{"formula": "m-HfO2", "case": "C(i) defect, total magnetic moment 1 μB for q = +3 and 0 μB for q = +2, metastable configuration at q = +3", "xc": "DD-r²SCAN + one-dimensional multiphonon theory with HSE06 coupling", "remark": "one charge is never the lowest (negative U); the host also self-traps holes; the repulsion is overstated; such values missed their lab check badly, and real capture can be far faster", "direct multiphonon capture cross-section at 300 K (hole capture at charge +2) [cm²]": 1.1e-19}